Computed values

formula  case  theory  remark  result
m-HfO2  pair made of copper at an interstitial site and oxygen-site carbon (Cu_{i}–C_{O})  hybrid DFT (HSE06)  a level of C_O–Cu_i may be missing  pair binding energy for Fermi energy at mid-gap (positive = bound) 1.41 eV; pair binding energy for neutral pair from neutral constituents (positive = bound) 3.85 eV
m-O2Zr  pair made of zirconium-site silicon and zirconium-site silicon (Si_{Zr}–Si_{Zr})  hybrid DFT (HSE06)  -  pair binding energy for Fermi level at the host's own trapped hole's level (positive = bound) 0.34 eV; pair binding energy for Fermi energy at mid-gap (positive = bound) 0.77 eV; pair binding energy for neutral pair from neutral constituents (positive = bound) 0.77 eV